First-principles data

crystal; symmetry; functional; remark; result
LaAgAuAl₂; I4̄m2; r2SCAN; metallic, and in good metals electrons carry most of the heat; "bulk over shear modulus 2.59; longitudinal sound speed 4.18 km/s; transverse sound speed 2.11 km/s; mean sound speed 2.36 km/s; Debye temperature 254 K; minimum lattice thermal conductivity 0.61 W/(m K)"
Y₂MgNi₂; Immm; r2SCAN; -; "field gradient Vzz (Ni) 2.90 ×10²¹ V/m²; field gradient's asymmetry (Ni) 0.58; quadrupole coupling size (Ni) 11.4 MHz; highest NQR line (Ni) 5.98 MHz"
RbPdF₅; Imma; r2SCAN shifted to the HSE06 gap; -; "refractive index at 589 nm (along a) 1.84; refractive index at 589 nm (along b) 1.74; refractive index at 589 nm (along c) 1.75"
Mg₃Pd₄Sn; I4/mmm; r2SCAN; -; "field gradient Vzz (Pd) -0.85 ×10²¹ V/m²; field gradient's asymmetry (Pd) 0.78; quadrupole coupling size (Pd) 13.5 MHz; highest NQR line (Pd) 3.71 MHz"